Computed values

Crystal; Symmetry; Theory; Result
Pd₂Ac; I4/mmm, no. 139; r²SCAN; "density 10.57 g/cm³; energy above competing phases 19 meV/atom; cohesive energy 4.73 eV/atom; states at Fermi level 0.25 per eV per atom"
In₃I₂Br; Cmcm, no. 63; r²SCAN; "density 5.18 g/cm³; energy above competing phases 4 meV/atom; cohesive energy 2.45 eV/atom"
AgCuZnBr4; I-4; r²SCAN; "density 4.78 g/cm³; energy above competing phases 20 meV/atom; cohesive energy 2.60 eV/atom"
In₃U; I4/mmm, no. 139; r²SCAN; "density 9.38 g/cm³; cohesive energy 3.33 eV/atom; states at Fermi level 0.594 per eV per atom"